Calculated properties

Formula & Symmetry & Functional & Density of states within about 0.2 eV of the Fermi energy [states/eV per atom] \\
\hline
C2 Ge3 Si4 Ta1 & #160 & vdW-DF & 0.340 \\